Calculated properties

hybrid DFT (HSE06) gives rhombohedral RaSnO₃ in R3̄m a theoretical electronic band gap of 3.64 eV.

hybrid DFT (HSE06) predicts that Rb2SiS3 in C2/m has a theoretical electronic band gap of 3.93 eV.

hybrid DFT (HSE06) predicts that tetragonal ZrTe₄ in I4₁/amd has a theoretical electronic band gap of 0.00 eV.

hybrid DFT (HSE06) gives tetragonal Au₄SiO₄ in P4₂/n a theoretical electronic band gap of 1.77 eV.

hybrid DFT (HSE06) gives trigonal GdGaCl in P3̄m1 a theoretical electronic band gap of 0.08 eV.

DFT (r2SCAN) gives GdRuSb2 in P4/nmm a theoretical electronic band gap of 0.00 eV.

DD-r2SCANH predicts that Mg2Ti3O8 in P63mc has a theoretical electronic band gap of 5.15 eV.

In the lab, GeSb4Te7 (amorphous) shows an optical gap of 0.5 eV (film, optical transmission). hybrid DFT (HSE06) gives hexagonal GST-147 a theoretical electronic band gap of 0.38 eV.

r2SCAN+D4 gives trigonal WTeS in P3̄m1 a theoretical electronic band gap of 0.48 eV.

HSE06+D3 predicts that AgPtPS2 in P21/c has a theoretical electronic band gap of 1.93 eV.

hybrid DFT (HSE06) predicts that monoclinic In₅Se₅Cl in P2₁/m has a theoretical electronic band gap of 1.40 eV.

hybrid DFT (HSE06) predicts that monoclinic K₂AsS₃ in C2/m has a theoretical electronic band gap of 2.98 eV.

DFT (r2SCAN) predicts that rhombohedral La₃O₃S in R3̄ has a theoretical electronic band gap of 0.41 eV.

hybrid DFT (HSE06) gives monoclinic Zr₃SnO₈ in P2 a theoretical electronic band gap of 5.23 eV.

hybrid DFT (HSE06) gives monoclinic nitrosyl chloride in P2₁/m a theoretical electronic band gap of 2.78 eV.

HSE06+D3 predicts that Cd4ZnS5 in R3m has a theoretical electronic band gap of 2.28 eV.